{"compound": "LaPd2Si2", "space_group": "#139", "system": "geometry optimized at the r²SCAN level", "method": "HSE06 + Boltzmann transport with a constant mean free path", "remark": "the same calculation in r2SCAN missed its lab check", "apparent carrier density from the size of the mean Hall coefficient at 295 K [×10²² cm⁻³]": 10.4, "Hall mobility at 295 K per nm of mean free path [cm²/(V s)]": 0.490}
{"compound": "VIr3", "space_group": "Pm-3m", "system": "r2SCAN structure", "method": "PBEsol + Boltzmann transport with a constant mean free path", "remark": "the same calculation in r2SCAN missed its lab check", "apparent carrier density from the size of the mean Hall coefficient at 295 K [×10²² cm⁻³]": 11.9, "Hall mobility at 295 K per nm of mean free path [cm²/(V s)]": 0.508}
{"compound": "LuTe3", "space_group": "#63", "system": "r2SCAN cell and atomic positions, with b > c > a", "method": "r2SCAN + Boltzmann transport with a constant mean free path", "remark": "this method missed its lab check; without dispersion, so weakly bound layers or chains may lie too far apart; so anisotropic that a polycrystal's value can lie far from the mean; numerically unsure, as it hardly conducts in one direction", "apparent carrier density from the size of the mean Hall coefficient at 295 K [×10²² cm⁻³]": 1.93}
{"compound": "TaMo2B2", "space_group": "#127", "system": "geometry optimized at the r²SCAN level", "method": "LAK + Boltzmann transport with a constant mean free path", "remark": "the same calculation in r2SCAN missed its lab check", "apparent carrier density from the size of the mean Hall coefficient at 295 K [×10²² cm⁻³]": 2.97, "Hall mobility at 295 K per nm of mean free path [cm²/(V s)]": 2.02}
{"compound": "ZrReSi", "space_group": "#189", "system": "geometry optimized at the r²SCAN level", "method": "r2SCAN + Boltzmann transport with a constant mean free path", "remark": "this method missed its lab check; so anisotropic that a polycrystal's value can lie far from the mean", "apparent carrier density from the size of the mean Hall coefficient at 295 K [×10²² cm⁻³]": 0.355, "Hall mobility at 295 K per nm of mean free path [cm²/(V s)]": 4.73}
{"compound": "pyrite CuTe2", "system": "geometry optimized at the r²SCAN level", "method": "PBEsol + Boltzmann transport with a constant mean free path", "remark": "the same calculation in r2SCAN missed its lab check", "apparent carrier density from the size of the mean Hall coefficient at 295 K [×10²² cm⁻³]": 10.0, "Hall mobility at 295 K per nm of mean free path [cm²/(V s)]": 0.311}
{"compound": "Ta4AlC3", "space_group": "#194", "system": "geometry optimized at the r²SCAN level", "method": "r2SCAN + Boltzmann transport with a constant mean free path", "remark": "this method missed its lab check", "apparent carrier density from the size of the mean Hall coefficient at 295 K [×10²² cm⁻³]": 1.00, "Hall mobility at 295 K per nm of mean free path [cm²/(V s)]": 3.56}
{"compound": "half-Heusler MgPdSb", "system": "geometry optimized at the r²SCAN level", "method": "r2SCAN + Boltzmann transport with a constant mean free path", "remark": "this method missed its lab check", "apparent carrier density from the size of the mean Hall coefficient at 295 K [×10²² cm⁻³]": 2.63, "Hall mobility at 295 K per nm of mean free path [cm²/(V s)]": 2.08}
{"compound": "SrPb3", "space_group": "#221", "system": "geometry optimized at the r²SCAN level", "method": "HSE06 + Boltzmann transport with a constant mean free path", "remark": "the same calculation in r2SCAN missed its lab check; the lattice has imaginary phonons at 295 K in one or more functionals", "apparent carrier density from the size of the mean Hall coefficient at 295 K [×10²² cm⁻³]": 0.231, "Hall mobility at 295 K per nm of mean free path [cm²/(V s)]": 10.9}
{"compound": "YPd2Si", "space_group": "#62", "system": "r2SCAN-relaxed structure, c < b < a", "method": "r2SCAN with spin–orbit coupling + Boltzmann transport with a constant mean free path", "remark": "the same calculation in r2SCAN missed its lab check; so anisotropic that a polycrystal's value can lie far from the mean", "apparent carrier density from the size of the mean Hall coefficient at 295 K [×10²² cm⁻³]": 1.93, "Hall mobility at 295 K per nm of mean free path [cm²/(V s)]": 1.07}
{"compound": "B2 ScRu", "space_group": "#221", "system": "geometry optimized at the r²SCAN level", "method": "HSE06 + Boltzmann transport with a constant mean free path", "remark": "the same calculation in r2SCAN missed its lab check", "apparent carrier density from the size of the mean Hall coefficient at 295 K [×10²² cm⁻³]": 9.93, "Hall mobility at 295 K per nm of mean free path [cm²/(V s)]": 0.865}
{"compound": "Pt3Sb", "space_group": "#139", "system": "geometry optimized at the r²SCAN level", "method": "r2SCAN + Boltzmann transport with a constant mean free path", "remark": "this method missed its lab check; so anisotropic that a polycrystal's value can lie far from the mean", "apparent carrier density from the size of the mean Hall coefficient at 295 K [×10²² cm⁻³]": 0.415, "Hall mobility at 295 K per nm of mean free path [cm²/(V s)]": 2.81}